crystal & functional & remark & result & expt. \\
\hline
F-43m AlSb(100) on R-3m NaLuS2(10-14) & r2SCAN+rVV10 with HSE06 band edges & - & valence offset (film less substrate) 2.24 eV; conduction offset (film less substrate) 0.55 eV & - \\
cubic GeTe(100) on top of cubic GaP(110) & r2SCAN+rVV10 with HSE06 band edges & - & valence offset (film less substrate) 1.06 eV; conduction offset (film less substrate) -0.87 eV & - \\
I-42d CuAlTe2(001) on I-42d CdSnAs2(100), fit 2 & r2SCAN+rVV10 with dielectric-dependent hybrid r2SCAN band edges & not checked against measurements & valence offset (film less substrate) 0.19 eV; conduction offset (film less substrate) 2.24 eV & - \\
orthorhombic AlGaN2(010) [wurtzite (10-10)] on top of ε-ZnO2H2(001) & r2SCAN+rVV10 with HSE06 band edges & - & valence offset (film less substrate) 0.47 eV; conduction offset (film less substrate) -0.06 eV & - \\
tetragonal MgF2(100) on top of cubic Ca3SnO(110) & r2SCAN+rVV10 with HSE06 band edges & - & valence offset (film less substrate) -8.77 eV; conduction offset (film less substrate) 0.62 eV & - \\
cubic BP(110) on top of B3 BeTe(110) & r2SCAN+rVV10 with HSE06 band edges & - & valence offset (film less substrate) 0.22 eV; conduction offset (film less substrate) -0.22 eV & - \\
cubic ZnS(110) on top of cubic SiGe(110) & r2SCAN+rVV10 with dielectric-dependent hybrid r2SCAN band edges & not checked against measurements & valence offset (film less substrate) -2.33 eV; conduction offset (film less substrate) 0.62 eV & - \\
cubic GaSb(100) on top of tetragonal BiOF(001) & r2SCAN+rVV10 with HSE06 band edges & - & valence offset (film less substrate) 4.15 eV & - \\
tetragonal GeO2(110) on top of GaSe(0001) [P63/mmc] & r2SCAN+rVV10 with HSE06 band edges & - & valence offset (film less substrate) -3.55 eV; conduction offset (film less substrate) -1.60 eV & - \\
TiO2(100) [P42/mnm] on top of chalcopyrite CaGeN2(110) & r2SCAN+rVV10 with HSE06 band edges & - & valence offset (film less substrate) -2.00 eV; conduction offset (film less substrate) -2.63 eV & - \\
cubic InAs(110) on top of B3 AlSb(110) & hybrid DFT (HSE06) & - & valence offset (film less substrate) -0.26 eV & the interface of AlSb with InAs: valence band offset = 0.13 eV (in size) \\
tetragonal ZnSnP2(110) on top of tetragonal MgSiAs2(110) & hybrid DFT (HSE06) & this method missed its lab check & valence offset (film less substrate) 0.19 eV; conduction offset (film less substrate) 0.15 eV & - \\
C2221 Y3TaO7(110) on Pmn21 AgCu2PS4(010) & r2SCAN+rVV10 with HSE06 band edges & - & valence offset (film less substrate) -2.43 eV; conduction offset (film less substrate) 0.14 eV & - \\
orthorhombic BaCl2(101) on top of monoclinic ZrO2(110) & r2SCAN+rVV10 with HSE06 band edges & - & valence offset (film less substrate) -0.96 eV; conduction offset (film less substrate) 0.09 eV & - \\
tetragonal CdSiAs2(101) on top of tetragonal CuInSe2(101) & r2SCAN+rVV10 with HSE06 band edges & this method missed its lab check & valence offset (film less substrate) 0.41 eV; conduction offset (film less substrate) 1.12 eV & - \\
tetragonal AgInSe2(101) on top of tetragonal CdGeAs2(101), lattice match 2 & r2SCAN+rVV10 & this method missed its lab check & valence offset (film less substrate) -0.18 eV; conduction offset (film less substrate) 0.04 eV & - \\